First-principles data

gaseous NbEtCl4⁺, doublet, cation of: tetrachloro(ethyl)niobium by ωB97X-D3(BJ) → zero-point energy 1.888 eV
cubic tungsten nitride (WN) in Pm-3m, Li(i) diffusion by DFT-r2SCAN → Bader charge on Li in the most stable configuration 0.87 e, μ(Li) in the lowest-energy state 0.0 μ_B, ground-state relaxation volume 2.3 Å^3, d_min(Li-N) in the lowest-energy configuration 2.04 Å
GaN (wurtzite), In content 33.3% of cation sites, (0001) layer biaxially strained by -3%, one Ga32In16N48 quasirandom cell, no configurational averaging by DFT-r2SCAN (remark: not checked against measurements) → static relative permittivity εr normal to c at constant strain 10.02, static dielectric constant along c at fixed strain 11.52
surface reaction COH_ads → OH_ads + C_ads over Co(0001) by harmonic transition-state theory on r2SCAN+rVV10//rev-vdW-DF2 (remark: the same calculation in rev-vdW-DF2 missed its lab check on barriers) → 200 °C forward rate constant, log10(k/s⁻¹) -4.7, 300 °C forward rate constant, log10(k/s⁻¹) -1.8, 400 °C forward rate constant, log10(k/s⁻¹) 0.3, 300 °C reverse rate constant per site at unit coverages, log10(k/s⁻¹) -2.4
reaction Co(iPr-amd)2(g) + AlI3(g) → CoAl(s) + 2 CH3CN(g) + 7/2 C2H4(g) + 2 HCN(g) + 3/2 I2(g) + 3 CH4(g), iPr-amd: N,N'-diisopropylacetamidinate by RPBE//rev-vdW-DF2 (remark: this method missed its lab check, putting depositions too far uphill) → reaction energy from total electronic energies 5.10 eV, Gibbs free energy change at 200 °C for gaseous reactants and products each at 1 bar -3.25 eV, Gibbs free energy change at 300 °C for gaseous reactants and products each at 1 bar -4.79 eV, Gibbs free energy change at 400 °C for gaseous reactants and products each at 1 bar -6.31 eV
amorphous In2O3, O atom (bonded to 3 In; 3.79 Å from the defect) at an O vacancy (charge 0; the missing O was bonded to 3 In; nearest metals In at 1.7 Å, In at 2.0 Å, In at 2.6 Å, In at 3.8 Å and In at 3.8 Å) by DFT-r2SCAN (remark: such values missed their lab check; a learned potential made the glass; it may ionize in a larger cell) → oxygen-17 quadrupolar coupling C_Q 3.66 MHz, quadrupole asymmetry parameter η 0.55
fully strained (unrelaxed in-plane) epitaxial Pd layer on Nb(100) by RPBE (remark: the same calculation in r2SCAN+rVV10 missed its lab check on wetting) → energy released per atom on forming the first monolayer from free gas-phase atoms (positive if exothermic) 4.36 eV, E_buried − E_overlayer per film atom, for the first monolayer under the top substrate layer 1.46 eV
m-HfO2, B atom occupying a Hf lattice site, spin-polarized, total moment 1 μB at charge state 0 and 0 μB at charge state -1 by DD-r2SCAN (remark: it has rearranged away from the named sites; the host also self-traps holes; such values missed their lab check) → vertical photoionization energy for hole emission from charge state 0 2.84 eV